formula; space group; case; method; remark; low-frequency dielectric constant
SrCa3S4; P4/mmm; -1.5% uniaxial strain along [110]; r2SCAN+D3(BJ); -; 11
CsNaMg2P2; P4mm; -; PBEsol; doubtful; 13